Calculated properties

r2SCAN+rVV10 predicts that a (10-10)-oriented Pb3(AsO4)Br3 surface (space group R3m, no. 160) has a semilocal EA of 2.49 eV and an ionization energy (IE) calculated with a semilocal XC functional of 6.38 eV. r2SCAN+rVV10 predicts that the (011) surface of monazite-type BiPO4 (space group P21/c) has a semilocal EA of 3.46 eV and an ionization energy (IE) calculated with a semilocal XC functional of 7.90 eV. r2SCAN gives the (30-1) surface of Be7Te5Se2 (space group C2) a semilocal EA of 3.11 eV and an ionization energy (IE) calculated with a semilocal XC functional of 5.56 eV. r2SCAN+rVV10 gives a (0001)-oriented AgScP2S6 surface (space group P-31c, no. 163) a semilocal EA of 4.13 eV and an ionization energy (IE) calculated with a semilocal XC functional of 6.27 eV.